VMnRuSi (F-43m) | DFT (r2SCAN) | E_form: -0.54 eV per atom
tungsten oxide (WO3) (Cc) | PBE0 | E_form: -2.11 eV per atom; vs expt.: WO3 (yellow, P21/c): formation enthalpy = -200.8 kcal/mol (298 K)
Ti3SnO8 (Immm) | hybrid DFT (HSE06) | E_form: -2.78 eV per atom
magnesium titanium molybdenum oxide (MgTiMoO6) (R3) | r²SCANh | E_form: -2.66 eV per atom
In3Se4 (R-3m) | r²SCAN+rVV10 | E_form: -0.66 eV per atom
SnCoFeNbZrTe (R3m) | r²SCAN+rVV10 | E_form: -0.40 eV per atom
intermetallic Hf2Os3IrZn2 (Pn-3m) | DFT (r2SCAN) | E_form: -0.27 eV per atom
Si4TeS2 (Pmn21) | r²SCAN+rVV10 | E_form: -0.24 eV per atom